Computed values

DFT (LDA) predicts that AlPtZn2 in Pmmn has a calculated energy band gap of 0.00 eV. DFT-HSE06 gives calcite CaCO3 in R-3c (at 8 GPa) a calculated energy band gap of 7.25 eV. DFT-PBEsol gives Cd4GeO8Sn in C2/m ((010) plane strained biaxially by +1%) a calculated energy band gap of 0.24 eV. DFT-r2SCAN gives Ca3OsSc2 in P4/mmm a calculated energy band gap of 0.00 eV. HISS gives Ag2SeS in Cm (remark: doubtful: it relaxed to a cell whose proportions differ from the given one's by over 8%) a calculated energy band gap of 0.00 eV. HISS gives AgLi3 in Cmmm a calculated energy band gap of 0.00 eV. mBJ predicts that sulvanite-type copper tantalum telluride has a calculated energy band gap of 1.30 eV. rev-vdW-DF2 gives Fe3Ni2 in Immm a calculated energy band gap of 0.00 eV. DFT-HSE06 gives Sc4InN5 in Immm a calculated energy band gap of 1.66 eV. DFT-HSE06 gives BiO6SbSr in P312 (under uniaxial strain of +3% in the [11-20] direction, other dimensions fixed) a calculated energy band gap of 3.01 eV. DFT-r2SCAN predicts that CdMg3Se6Zn2 in P1 has a calculated energy band gap of 2.34 eV. MS-B86bl gives BiCs2I6In in R-3 a calculated energy band gap of 0.96 eV. MS-B86bl predicts that RaSSrTe in R3m (+1% strain applied along the [0001] axis) has a calculated energy band gap of 2.15 eV. HSEsol+SOC predicts that InOTi3 in Cmmm has a calculated energy band gap of 0.00 eV. DD-r2SCANH predicts that Mg2O3Zn in P-3m1 (using the Mg2CdO3 cell parameters) has a calculated energy band gap of 5.46 eV. SOGGA11 predicts that AsBi4PSSe3 in Cm has a calculated energy band gap of 0.00 eV.